DFT results

Calculations on the reaction C2H5* + H* → C2H6(g) (recombinative desorption) at the two atoms of one dimer (Ga-C2H5 and P-H) on otherwise adsorbate-free GaP(001)-2×4 with cation–anion mixed dimers (2.36 nm² cell) with rev-vdW-DF2//r2SCAN+rVV10 (remark: r2SCAN+rVV10 missed its lab check on barriers; a higher saddle may lie on the way; the surface rearranged as it relaxed) yield an activation energy E_a of 1.52 eV and a transition-state energy relative to the adsorbed products of 1.58 eV.